Simulation summary

With r2SCAN, we obtain for an O atom (bonded to 1 Ga and 2 Zn; 1.74 Å from the defect) at interstitial H (charge +1; as a hydroxyl; nearest metals In at 2.5 Å, In at 2.7 Å, In at 2.7 Å, Zn at 2.7 Å and Ga at 2.7 Å) in a-InGaZnO4 (cooling rate 3 K/ps) (remark: not checked against measurements; a learned potential made the glass; without the cell's charged background, about 0.2 eV higher per unit of positive charge; with the core hole its sign may differ) an O 1s binding energy shift without final-state effects, relative to the O average in the defect-free film of 0.53 eV and an initial-state O 1s core-level binding energy shift relative to the same atom in the defect-free structure of 0.45 eV.